First-principles data

Q: What does DFT (PBEsol) give for Sr2ZnO2Br2 (C2/m)?
A: The static dielectric constant is 11.7.